gas-phase protolysis Ru(CH3)Cp(CO)2 + HBr → RuCpBr(CO)2 + CH4; ωB97M-V//ωB97X-D3(BJ) (remark: this method missed its lab check on activation energies); ΔHTS (298 K, singlet, step 1 of 2, vs. separated reactants) 67.6 kJ mol⁻¹
TiN(111) capped by a complete NH layer occupying the next N layer's sites, reaction N-H* + GaMe3 → N-GaMe2* + CH4 (first ligand exchange), 0.93 nm² surface cell; r2SCAN+rVV10; difference in zero-point energy between the transition state and the adsorbed state -0.11 eV; ZPE correction to the transition state energy, referenced to the separated reactants -0.09 eV; zero-point vibrational energy (ZPVE) correction to the adsorption energy of the reactant before it reacts 0.02 eV; ZPE correction to the reaction energy, separated reactants → separated products -0.03 eV
c-Si, tellurium on a lattice site complexed with tellurium on a lattice site (Te_Si–Te_Si), most favourable atomic arrangement for each defect charge; DD-r2SCAN; relaxation volume ΔV_rel of the 0 charge state 22.9 Å3; strain derivative of the formation energy in charge state 0 under tensile biaxial strain in the (001) plane -179 meV/%; strain derivative of the defect formation energy for uniaxial stress along [110] (tensile strain positive), charge state 0, minimum over defect orientations -85 meV/%; strain sensitivity of the defect formation energy under [110] uniaxial tensile stress, signed maximum over orientations (q = 0) -83 meV/%
pristine tungsten (110) substrate, C atom (in C6H5S; bonded to H and 2 C, and to W of the surface; C-C 1.44 Å, C-surface W 2.53 Å; one of 2 alike) of reacted PhSH (split into C6H5S (on W) and H (on W)), adsorbate coverage of 0.88 per nm²; PBEsol ΔSCF on r2SCAN+rVV10 geometries (remark: not checked against measurements; other products may be lower); core-level C 1s binding-energy shift (relative to C bonded to H and 2 C in gaseous PhSH, which has several such atoms, after adding the adsorbate-free surface's work function) -0.56 eV
monoclinic HfO2 (space group P21/c), nitrogen interstitial defect complexed with hafnium-site tin (N_i–Sn_Hf), most favourable atomic arrangement for each defect charge; DD-r2SCAN (remark: not checked against measurements); relaxation volume of the defect with charge -1, electron chemical potential at the VBM 3.5 Å3; relaxation volume ΔV_rel of the -1 charge state, Fermi energy at the conduction band edge 2.3 Å3; strain derivative of the defect formation energy, dE_f/dε, for biaxial tension in the (001) plane, q = -1, EF at the VBM -141 meV/%; strain coefficient of the formation energy for uniaxial stress along [100], tension positive, charge state q = -1, EF = VBM -44 meV/%
c-In2O3, indium-site tungsten complexed with oxygen-site carbon (W_In–C_O), charge +3, on the In site with 6 O at 2.13 to 2.23 Å, atom: W with 1 C at 1.90 Å and 5 O at 1.95 to 2.04 Å, part of the defect; r2SCAN; ground-state partial charge on tungsten from Bader analysis 2.60 e
amorphous SrTiO3, reaction Ti-O + H2 → Ti-H + H-O of one molecule with one Ti-O bond, at one 1.74 Å bond picked as typical, with the attacked Ti bonded to 5 O, and the leaving O to 1 Ti and 3 Sr at angles of 111°, 127° and 142° to the bond, before the molecule comes; r2SCAN+rVV10 (remark: a learned potential made the glass); Bader charge on the attacked Ti atom 2.26 e; QTAIM charge of the leaving O atom -1.20 e
the reaction COOH* → CO2* + H* on Rh(211) precovered with 5.6 CO per nm², 1.07 nm² cell; RPBE//rev-vdW-DF2 (remark: the barrier may be too high, as the path starts above the reactants' lowest state; it binds differently on the clean surface); transition-state energy relative to that on the clean surface, both referenced to the gas phase 0.65 eV
α-Al2O3 (space group R-3c), oxygen-site arsenic (As_O), neutral defect, S = 1/2, concentration 1 × 10²⁰ cm⁻³, directionally averaged; PBEsol (partly with r2SCAN force constants) + T-matrix and Boltzmann transport (remark: the same calculation in r2SCAN missed its lab check; leaves out scattering by the defect's spin or reorientation); relative decrease in lattice thermal conductivity κL at 300 K 34 %; thermal resistivity increment ΔW (300 K) 14 m K/kW
MoSi2 (space group I4/mmm), self-supporting film (orientation (101), thickness 1.19 nm), 12-atomic-layer slab, Si-terminated on both sides, unrelaxed spacing of 0.99 Å to the subsurface Mo layer, ordered F adlayer of 7.4 atoms/nm² on the top surface; r2SCAN; relaxed interlayer spacing d_1,2 (layers numbered from the top) 0.814 Å; relaxed interlayer spacing d_2,3 (layers numbered from the top) 0.968 Å; relaxed interlayer spacing d_3,4 (layers numbered from the top) 0.950 Å
rhombohedral BaTiO3 (space group R3m), Ru on Ba's site; DD-RSH-CAM (remark: this charge state isn't settled); nearest-neighbour Ru–O distance, charge state +6 1.57 Å; displacement of Ru from the lattice site in charge state +6 1.16 Å
Re_n cluster (n = 5) on silylated α-cristobalite SiO2(101) (OSiMe3 coverage 2.4 nm⁻², OH coverage 2.4 nm⁻²), unreacted with the surface; r2SCAN+rVV10 (remark: this method missed its lab check; may include a change of the surface itself; an atom lies within the surface; a lower flat form between the capping groups may have been missed; rests on an intact structure that is metastable against reacting with the surface; the flat form may be barely stable, or a saddle; the flat form isn't level); E_upright/heaped − E_flat -3.22 eV
ScCp2Cl adsorbed on Al/Sc-terminated Al3Sc(111) precovered with 15.3 Al per nm², surface cell area 2.03 nm²; r2SCAN+rVV10//rev-vdW-DF2 (remark: the same calculation in rev-vdW-DF2 missed its lab check on clean surfaces; the surface itself rearranges; the layer rearranges into a higher form than its reference, and a lower one may exist); binding energy to the surface (negative if bound) -1.57 eV
gas-phase reaction Ti(C5Me5)(OMe)3 → Ti(OMe)3 + C5Me5; a collision-limit estimate on r2SCAN-D4//PBE0-D3(BJ) (remark: not checked against measurements); upper-limit estimate of log10(k∞ / s⁻¹) at T = 200 °C -10.5; upper-limit estimate of log10(k∞ / s⁻¹) at T = 300 °C -5.0; upper-limit estimate of log10(k∞ / s⁻¹) at T = 400 °C -1.1
Al(Me-amd)(CH3) adsorbed on Al/Cu-terminated θ-CuAl2(101), Me-amd: N,N'-dimethylacetamidinate; rev-vdW-DF2; smallest bond length between Al of the adsorbate and Cu of the surface 2.37 Å; minimum Al-Al bond length between adsorbate and surface 2.91 Å; smallest bond length between N of the adsorbate and Al of the surface 2.07 Å; largest Al-C bond length inside the adsorbate 2.46 Å; largest Al-N bond length inside the adsorbate 2.07 Å; largest C-N bond length inside the adsorbate 1.48 Å
Pt (space group Fm-3m), free-standing 0.68 nm thick (111) film, 3 atomic layers, with 7.5 Cl atoms/nm² adsorbed in an ordered layer on the top face; PBEsol + non-self-consistent spin-orbit coupling; electronic density of states D(EF) per atom of the conducting material 1.53 states/(eV atom)
one Pd adatom on free-standing monolayer 1H-MoS2 with two S vacancies, one per face at the closest possible separation, under 4% biaxial tensile strain, adsorbed state, relaxed; r2SCAN+rVV10; Bader charge of Pd -0.20 e; m_Hirshfeld(Pd) 0.00 μB; spin moment of the whole cell (N↑ − N↓) 0.0 μB; closest Pd–Mo distance 2.64 Å
the aqueous cleavage of the Si-Cl bond of Si(SiH3)3-Cl (a cluster model of silicon after a halogen's etch) by HF, 1 further explicit water, etchant at 1 mol/L, associative path; r2SCAN-D4/SMD//B3LYP-D4 (remark: this method missed its lab check; the change with temperature is unreliable); per-bond log10 TST rate (rate in s⁻¹) for 1 M etchant at T = 80 °C 5.0
NTi2 (space group P42/mnm), iridium diffusion by exchange with a vacancy, Ti-site substitutional–vacancy pair, vacancy also on the Ti site; RPBE on r2SCAN geometries (remark: not checked against measurements); Eb(solute–vacancy), with Eb > 0 for attraction 0.54 eV
gas-phase abstraction pathway from ScBr3 + GeH3 to ScBr2 + GeH3Br; CCSD(T)//ωB97X-D3(BJ) (remark: the same calculation in ωB97M-V missed its lab check on activation energies; the saddle lies below the separated products; a lower saddle may exist; its basis overbinds saddles with such heavy atoms, so the barrier is probably too low); doublet TS enthalpy relative to isolated reactants (T = 298 K) 2.9 kJ mol⁻¹
LaAlO3 (amorphous), reaction Al-O + NH3 → Al-NH2 + H-O of one molecule with one Al-O bond, one typical bond, r(Al–O) = 1.79 Å, CN(attacked Al) = 4 O, CN(leaving O) = 2 Al + 1 La, θ at O = 93°, 126° relative to the bond; rev-vdW-DF2 on r2SCAN+rVV10 geometries (remark: barely checked against measurements; a learned potential made the glass; other bonds change too; probably about 0.2 eV too low, to judge by coupled cluster on molecules; the search is unsure in glasses with a metal; includes the molecule's move from another atom, where it may react more easily; the attacked bond doesn't fully break); activation energy Ea from the lowest-energy pre-reaction state at the bond 1.25 eV
O2Zr (space group P42/nmc), cleavage along the (101) plane, tetragonal polymorph, symmetric O termination at a 1.17 Å interlayer cut, reconstructed surface cell 3.60 × 12.70 Å; r2SCAN (remark: not checked against measurements); Griffith work of fracture after relaxation (both fracture surfaces together, lowest-energy structure identified by r2SCAN) 2.48 J m⁻²
splitting of surface-bound Mo(NH3)(PF3)5 into surface-bound Mo(NH2)(PF3)5 and one hydrogen adatom on the (001) face of beta-Mo2N terminated by molybdenum and nitrogen; RPBE//rev-vdW-DF2 (remark: this method puts whole depositions too far uphill); ΔE_rxn (species adsorbed separately) -0.34 eV
bond cleavage in Ta(CH3)3(NH2)Cl2* yielding Ta(CH3)3(NH)Cl2* + H* on ε-TaN(10-11) terminated by N atoms; harmonic transition-state theory on rev-vdW-DF2 (remark: this method missed its lab check on barriers; a bond is so stretched that an adsorbate may be little more than its pieces; a pose with a barely broken bond is lower); lg(k_fwd/s⁻¹) at 200 °C -6.8; lg(k_fwd/s⁻¹) at 300 °C -3.2; lg(k_fwd/s⁻¹) at 400 °C -0.7